Formula & Space group & lab value & Theory & Result \\
\hline
galena (PbS) & - & smallest direct gap 0.41 eV (rocksalt, 300 K) & HSE06 & calculated E$_g$ (direct) 0.87 eV \\
Ba2Ta2O7 & Fd-3m & - & HSE06 & calculated E$_g$ (direct) 2.38 eV \\
Hf2MoO6 & Pbcn & - & HSE06 & calculated E$_g$ (direct) 1.75 eV; ρ$_{calc}$ 8.46 g/cm^3 \\
Ga$_4$SrSe$_7$ & Pmn2$_1$ & - & HSE06 & calculated E$_g$ (direct) 2.84 eV; ρ$_{calc}$ 4.61 g/cm^3; decomposition energy (negative if stable) 38 meV atom⁻¹ \\